Formula; Space group; System; Functional; Remark; Seebeck coefficient (1e+18 cm⁻³ doping, 300 K) [uV/K]; Seebeck coefficient (1e+19 cm⁻³ doping, 300 K) [uV/K]; Seebeck coefficient (1e+20 cm⁻³ doping, 300 K) [uV/K]; Seebeck coefficient (1e+21 cm⁻³ doping, 300 K) [uV/K]
Sr₄PtO₆; No. 167; p-type conduction; r²SCAN+SOC; The holes are so heavy that they may hop rather than move in bands, which the calculation assumes; 760; 562; 363; 160